| Crystal | Space group | Case | Method | Remark | Result |
|---|---|---|---|---|---|
| oxygen vacancy complexed with 2 H in the vicinity of the interface of amorphous Al₂O₃ with bixbyite-type In₂O₃(001) | - | 7.3 Å inside the bixbyite In₂O₃ layer, measured from interface 1 | r2SCAN | one site in one model; the passivant doesn't stay bonded at the defect; an unsure charge correction; the same calculation in HSE06 missed its lab check | position of the +4/+2 defect level above the bixbyite In₂O₃ valence band maximum 1.48 eV |
| a-HfO₂ with a surface OH coverage of 6.7 per nm² | - | bis(cyclopentadienyl)dimethylhafnium adsorbed on a full inhibitor layer of aniline (bound by aniline + OH* → C6H6N* + H2O; 4.2 per nm²), less one molecule per cell,, surface cell area 1.19 nm² | transition-state theory on HSE06-D3(BJ)//r2SCAN+rVV10 | not checked against measurements; one patch of a glass that a learned potential made; with estimated vibrations | kB T² d ln k_des/dT for molecular desorption at 250 °C 0.74 eV; log10 of the rate constant for non-dissociative desorption in s⁻¹ at 150 °C 9.0; log10 of the rate constant for non-dissociative desorption in s⁻¹ at 250 °C 10.7; log10 of the rate constant for non-dissociative desorption in s⁻¹ at 350 °C 11.8 |
| the gas-phase reaction Co(CO)2(NO)(PEt3) → Co(CO)2(NO) + PEt3 | - | - | ωB97M-V//PBE0-D3(BJ) | this method missed its lab check; the functionals disagree widely; spin-contaminated | bond-breaking enthalpy at 298 K 162.7 kJ mol⁻¹; Gibbs energy change on reaction at 298 K and 1 bar 106 kJ mol⁻¹; Gibbs energy change on reaction at 500 K and 1 bar 64 kJ mol⁻¹; Gibbs energy change on reaction at 700 K and 1 bar 23 kJ mol⁻¹ |
| gaseous NiCl2⁺ | - | doublet, cation of: nickel dichloride | ωB97M-V//ωB97X-D3(BJ) | a ground state's spin is unsure; spin-contaminated | electronic spin-state splitting E_quartet − E_doublet 0.07 eV |
| amorphous silicon oxycarbide with 9% C and without H, containing one interstitial Ga atom | - | q = +2, average of the lowest-energy sites of the cells | r2SCAN | the glass is a bond-switching model; charge or spin leaves the guest in some cells | Bader charge of Ga 1.24 e; total spin moment of the cell 1 μ_B |
| amorphous InGaZnO4 | - | Zn atom (bonded to 4 O; 3.79 Å from the defect) at interstitial H (charge -1; as H on metal; nearest metals Zn at 1.7 Å, Zn at 1.8 Å, In at 2.2 Å, Zn at 2.5 Å and In at 3.2 Å) | LAK on r2SCAN geometries | such values missed their lab check; a learned potential made the glass; usually not the lowest form at this charge | ⁶⁷Zn NMR quadrupolar coupling parameter C_Q -15.4 MHz |
| gas-phase reaction Al(EtCp) → Al(CH3) + cyclo[C(CH2)CHCHCHCH] | - | - | transition-state theory on r2SCAN-D4//PBE0-D3(BJ) with Lindemann falloff | the same calculation in ωB97M-V missed its lab check on main-group rates; the saddle lies below the separated products | base-10 logarithm of the reaction rate constant in s⁻¹ at 300 °C in N₂ at 100 Pa -8.0 |
| ScAl | Pm-3m, #221 | one H atom captured by the Al monovacancy, 1 Al and 4 Sc around the hydrogen atom | r2SCAN | rough, from a coarse k-mesh | relaxation volume ΔV_rel -3.8 Å³ |
| benzaldehyde adsorbed on bare TiN(100) | - | coverage 0.86 × 10¹⁴ cm⁻², molecular state | r2SCAN+rVV10 | this method missed its lab check | E_ads (negative for stable adsorption) -2.34 eV |
| silicon-alloyed rutile TiO₂ containing 1 Si in place of Ti per 8 formula units | - | (101) layer strained to match IrO₂ in plane, space group P-1, indexed on the ideal rutile cell | PBEsol | the same calculation in r2SCAN+rVV10 missed its lab check; r2SCAN+rVV10 missed a lab check of how strain shifts anatase's soft mode; undoped rutile TiO2 comes out much too soft | soft phonon frequency for polarization along a 77 cm-1; soft-mode frequency along the b axis 77 cm-1; soft-mode frequency ωs in the c direction 111 cm-1; a-axis soft-mode contribution normalized to the a-axis ionic dielectric constant 0.13; relative contribution of the soft mode to the lattice dielectric constant along b 0.11; soft-mode fraction of the ionic dielectric tensor component ε_ion,cc 0.49 |
| SiF₂I₂* → SiF₂I* + I* on Ni/Si-terminated NiSi(111) | - | - | harmonic transition-state theory on RPBE//rev-vdW-DF2 | the reactant is unbound in this method, so this means little | log10 of the forward rate constant in s⁻¹ at 200 °C 9.4; log10 of the forward rate constant in s⁻¹ at 300 °C 10.0; log10 of the forward rate constant in s⁻¹ at 400 °C 10.4 |
| amorphous In-Ga-Zn-O (In:Ga:Zn = 1:1:2) | - | Ga atom (bonded to 5 O; 3.73 Å from the defect) at an O vacancy holding one H (charge -1; as H on metal; the missing O was bonded to 1 In and 2 Zn; nearest metals Zn at 1.6 Å, Zn at 1.9 Å, In at 2.0 Å, Zn at 3.0 Å and Zn at 3.1 Å) | HSE06 on r2SCAN geometries | such values missed their lab check; a learned potential made the glass; it may ionize in a larger cell; metals trap two of the electrons, and in HSE06 such forms are almost never as stable as charge +1 | ⁷¹Ga quadrupole coupling constant (C_Q) -29.1 MHz |